Simulation summary

Within scalar-relativistic Hartree-Fock, an isolated system of one neutral beryllium atom and one neutral antimony atom (lowest-energy electronic solution found, vs. two non-interacting atoms) (remark: not checked against measurements) is found to have an interaction energy (0.9 Å apart) of 69.21 eV, an interaction energy (1 Å apart) of 46.51 eV, an interaction energy (1.1 Å apart) of 32.21 eV, an interaction energy (1.2 Å apart) of 22.74 eV, an interaction energy (1.3 Å apart) of 16.18 eV and an interaction energy (1.4 Å apart) of 11.54 eV.

Within scalar-relativistic r2SCAN, an isolated system of one neutral fluorine atom and one neutral antimony atom (lowest-energy electronic solution found, vs. two non-interacting atoms) (remark: not checked against measurements) is found to have an interaction energy (1.8 Å apart) of -4.063 eV.

Within scalar-relativistic LDA, an isolated system of one neutral sodium atom and one neutral zinc atom (lowest-energy electronic solution found, vs. two non-interacting atoms) (remark: not checked against measurements) is found to have an interaction energy (1 Å apart) of 52.41 eV, an interaction energy (1.1 Å apart) of 33.09 eV, an interaction energy (1.2 Å apart) of 21.63 eV, an interaction energy (1.3 Å apart) of 14.66 eV, an interaction energy (1.4 Å apart) of 10.28 eV and an interaction energy (1.5 Å apart) of 7.328 eV.

Within scalar-relativistic LDA, an isolated system of one neutral aluminum atom and one neutral molybdenum atom (lowest-energy electronic solution found, vs. two non-interacting atoms) (remark: not checked against measurements) is found to have an interaction energy (0.2 Å apart) of 10068.5 eV, an interaction energy (0.25 Å apart) of 6177.2 eV, an interaction energy (0.3 Å apart) of 4024.4 eV, an interaction energy (0.35 Å apart) of 2770.6 eV, an interaction energy (0.4 Å apart) of 1992.5 eV and an interaction energy (0.45 Å apart) of 1458.0 eV.